r²SCAN run on orthorhombic Gd-Os compound Gd₃Os (Pnma), gadolinium-155 Mössbauer spectra finished: mean isomer shift against a source in SmPd3 = 0.04 mm/s
r2SCAN+rVV10 run on Rb2Sc2TiS6 (C2/m) finished: field gradient Vzz (Rb) = -7.77 ×10²¹ V/m², field gradient's asymmetry (Rb) = 0.10, quadrupole coupling size (Rb) = 25.1 MHz, highest NQR line (Rb) = 12.6 MHz, field gradient Vzz (Sc) = 0.161 ×10²¹ V/m², field gradient's asymmetry (Sc) = 0.55
r²SCAN run on tetragonal Cr-Pd-Ag compound Cr₂Pd₉Ag (P4/mmm) finished: net moment = 0.00 μB/atom
HSE06 run on orthorhombic Y-Nb-Pt-Sn compound YNbPt₂Sn₂ (Pmn2₁) finished: calculated band gap = 0.97 eV
r²SCAN run on tetragonal Ti-Co-Pd-Sn compound TiCoPdSn (I-4m2) finished: mean Bader charge (Ti) = 1.38 e, mean Bader charge (Co) = -0.40 e, mean Bader charge (Pd) = -1.02 e, mean Bader charge (Sn) = 0.04 e
r²SCAN run on tetragonal Ag-Ga-Sn compound Ag₉Ga₂Sn (P4/mmm) finished: resistivity times mean free path along worst axis = 12.4 ×10⁻¹⁶ Ω m²
r2SCAN+rVV10 run on monoclinic Mg-In-Bi compound Mg₂InBi (P2₁/m) finished: electrons per atom (filled shells, In 5s) = 1.5, band centre from the Fermi level (filled shells, In 5s) = -5.31 eV, electrons per atom (filled shells, In 5p) = 2.6, band centre from the Fermi level (filled shells, In 5p) = -3.11 eV, electrons per atom (filled shells, Bi 6s) = 1.9, band centre from the Fermi level (filled shells, Bi 6s) = -11.19 eV
r2SCAN+rVV10 run on tetragonal Sr₄As₂O (I4/mmm) finished: electron density of states mass = 0.35 m_e, effective density of conduction states at 300 K = 5.1e+18 per cm³, distance to the next conduction band = 0.64 eV, hole mass = 0.99 m_e, hole density of states mass = 2.3 m_e, effective density of valence states at 300 K = 8.6e+19 per cm³